Simulation summary

Formula & Symmetry & Case & Theory & Remark & Result \\
\hline
Ti3InN & Pm-3m & +1% biaxial strain in the (001) plane & DFT-LDA & - & energy relative to the unstrained structure 0.926 meV per atom; half-trace of the in-plane stress tensor (compression negative) 1.452 GPa \\
HP3-SiS₂ & - & +1% [100] uniaxial strain, lateral dimensions fixed & PET-OMat-S (machine-learned potential) & - & energy relative to the unstrained structure 0.326 meV per atom; applied uniaxial stress (σ > 0 for tension) 0.462 GPa \\
AgInTe₂O₈ & C2/m, #12 & (001) in-plane biaxial strain of +3% & r²SCAN & doubtful: it relaxed to a cell whose proportions differ from the given one's by over 8% & energy relative to the unstrained structure 6.179 meV per atom; half-trace of the in-plane stress tensor (compression negative) 2.104 GPa \\
HgMoO₄ (mercury molybdenum oxide) & C2/c, #15 & (100) in-plane biaxial strain of -1.2% & r2SCAN+SOC & - & energy relative to the unstrained structure 1.112 meV per atom; half-trace of the in-plane stress tensor (compression negative) -1.103 GPa \\
famatinite-type Cu₃AsSe₄ & - & uniaxial [001] strain of +1.6% & PET-OMAD-S (machine-learned potential) & - & energy relative to the unstrained structure 0.628 meV per atom; applied uniaxial stress (σ > 0 for tension) 0.620 GPa \\
ordered MgSe₀.₄Te₀.₆ & I-4m2, #119 & +1.6% [001] uniaxial strain, lateral dimensions fixed & DFT-LDA & - & energy relative to the unstrained structure 1.235 meV per atom; applied uniaxial stress (σ > 0 for tension) 0.804 GPa \\
Co-Ni-Ga compound CoNi₂Ga & P4/mmm, #123 & uniaxial [001] strain of -1% & HSE & doubtful & energy relative to the unstrained structure 0.082 meV per atom; applied uniaxial stress (σ > 0 for tension) -0.964 GPa \\
ordered CdSe₀.₂Te₀.₈ & R3m, #160 & (0001) in-plane biaxial strain of -1% & r²SCAN & - & energy relative to the unstrained structure 1.555 meV per atom; half-trace of the in-plane stress tensor (compression negative) -0.745 GPa \\
Mg₄Zn₂S₄TeSe & Cm, #8 & shear strain of +1.5% between the [001] and [010] directions & PET-OMat-S (machine-learned potential) & - & energy relative to the unstrained structure 0.291 meV per atom; shear stress component 0.256 GPa \\
Cd₃SnSe₄ (cadmium tin selenide) & I-42m, #121 & uniaxial [100] strain of -1% & mBEEF & - & energy relative to the unstrained structure 0.238 meV per atom; applied uniaxial stress (σ > 0 for tension) -0.172 GPa \\
gray Se & - & (0001) in-plane biaxial strain of +1.5% & r2SCAN+D3(BJ) & - & energy relative to the unstrained structure 0.538 meV per atom; half-trace of the in-plane stress tensor (compression negative) 0.275 GPa \\
delafossite AgAlO₂ & R-3m, #166 & (10-10) in-plane biaxial strain of -1.5% & PET-MAD-S 1.6 (machine-learned potential) & - & energy relative to the unstrained structure 6.550 meV per atom; half-trace of the in-plane stress tensor (compression negative) -6.598 GPa \\